First-principles data

## N_O in amorphous In-Zn oxide (In:Zn = 1:5), charge -1, as a nitride ion, with N bonded to Zn at 1.91 Å, Zn at 1.97 Å, Zn at 2.03 Å, Zn at 2.15 Å, In at 2.36 Å
r2SCAN meta-GGA results
remark: a learned potential made the glass; in a larger cell the conduction band may take its electrons
ω_max of the defect (harmonic, host fixed): 595 cm⁻¹
Bader charge on that N atom: -1.50 e

## interstitial fluorine in amorphous indium gallium zinc oxide (In:Ga:Zn = 1:3:2), charge: -1, species: fluoride, F neighbors: Ga 2.04 Å, In 2.24 Å
r2SCAN meta-GGA results
remark: a learned potential made the glass
ω_max of the defect (harmonic, host fixed): 349 cm⁻¹
Bader charge on that F atom: -0.80 e

## fluorine incorporated in place of oxygen in an amorphous oxide of In, Ga and Zn in the atomic ratio 2:1:1, charge +1, as a fluoride ion, with F bonded to Ga at 1.99 Å, Ga at 2.05 Å, In at 2.22 Å
r2SCAN meta-GGA results
remark: a learned potential made the glass
ω_max of the defect (harmonic, host fixed): 386 cm⁻¹
Bader charge on that F atom: -0.80 e

## interstitial chlorine in amorphous indium gallium zinc oxide (In:Ga:Zn = 5:1:6), charge -1, as a chloride ion, with Cl bonded to Zn at 2.44 Å, Zn at 2.49 Å, In at 2.63 Å, In at 2.68 Å
r2SCAN meta-GGA results
remark: a learned potential made the glass
ω_max of the defect (harmonic, host fixed): 281 cm⁻¹
Bader charge on that Cl atom: -0.67 e